1. bare RuAl(110), Al atom (bonded to 3 N, and to 2 Ru and Al of the surface) of intact adsorbed Al(NMe2)3, coverage 1.00 per nm²: r2SCAN ΔSCF on r2SCAN+rVV10 geometries (remark: its lab check passed, but had no case like this; its calibration, in a metal, may not carry over) Fermi-referenced Al 2p3/2 XPS binding energy calibrated to a single measured peak 73.31 eV
2. clean AlN(10-10) slab, surface Al atom (bonded to 3 N, and to Cl of the adsorbate; 0.1 Å above the adsorbate-free surface's top heavy atom) beside reacted SiMe3Cl (split into C3H9Si (on Al and N) and Cl (on Al)), θ = 1.08 nm⁻²: PBEsol ΔSCF on r2SCAN+rVV10 geometries (remark: its lab check passed, but had no case like this; its calibration, in a metal, may not carry over; other products may be lower) Al 2p3/2 core-level binding energy (CLBE, from the surface's pre-adsorption vacuum level, aligned to one measured peak) 78.47 eV
3. amorphous Al2O3 with 7.2 F per nm², surface Al atom (bonded to 2 F and 3 O, and to Cl of the adsorbate; 3.3 Å below the adsorbate-free surface's top heavy atom) beside intact adsorbed TiCl4, coverage 0.90 per nm²: PBEsol ΔSCF on r2SCAN+rVV10 geometries (remark: its lab check passed, but had no case like this; one small patch, and a learned potential made the glass; the surface is metastable, as it has a lower form; partly dissociated, with a bond stretched by over 18%; its calibration, in a metal, may not carry over; a bond of the surface opens) Al 2p3/2 core-level binding energy (CLBE, from the surface's pre-adsorption vacuum level, aligned to one measured peak) 81.31 eV
4. clean NiAl(110) slab, surface Al atom (bonded to 2 Ni and Al, and to 2 F and Cl of the adsorbate; 1.5 Å above the adsorbate-free surface's top heavy atom) beside reacted ClF3 (split into Cl (on Al and Ni) and 3 × F (on Al)), θ = 1.08 nm⁻²: PBEsol ΔSCF on r2SCAN+rVV10 geometries (remark: its lab check passed, but had no case like this; its calibration, in a metal, may not carry over; other products may be lower) Fermi-referenced Al 2p3/2 XPS binding energy calibrated to a single measured peak 73.54 eV
5. bare (111)-oriented aluminum surface, surface Al atom (bonded to 6 Al, and to Br of the adsorbate; 0.3 Å above the adsorbate-free surface's top heavy atom) beside reacted HBr (split into Br (on Al) and H (on Al)), θ = 0.91 nm⁻²: PBEsol ΔSCF on r2SCAN+rVV10 geometries (remark: its lab check passed, but had no case like this; other products may be lower) Fermi-referenced Al 2p3/2 XPS binding energy calibrated to a single measured peak 72.98 eV, Al 2p3/2 relative binding energy (substrate line set to zero) 0.34 eV